HSE06 on r²SCAN geometries run on low-density non-crystalline InGaZnO4 (mass density 5.24 g/cm³), Zn atom (neighbours O at 1.81, 1.83 and 2.02 Å; nearest metal Ga at 3.02 Å; 2.45 Å from the defect) at an O vacancy (charge +1; the missing O was bonded to 1 Ga and 3 Zn; nearest metals Ga at 1.8 Å, Zn at 2.5 Å, Zn at 2.5 Å, Zn at 2.7 Å and Zn at 3.7 Å) (remark: not checked against measurements; a learned potential made the glass; the isotropic part lacks core polarization; this form is never the stable one in HSE06) finished: isotropic HFCC of ⁶⁷Zn = -3.0 MHz, ⁶⁷Zn hyperfine coupling Axx (smallest-magnitude principal value) = 0.4 MHz, principal ⁶⁷Zn hyperfine coupling constant of intermediate magnitude = -3.5 MHz, largest-magnitude ⁶⁷Zn A-tensor principal component = -6.0 MHz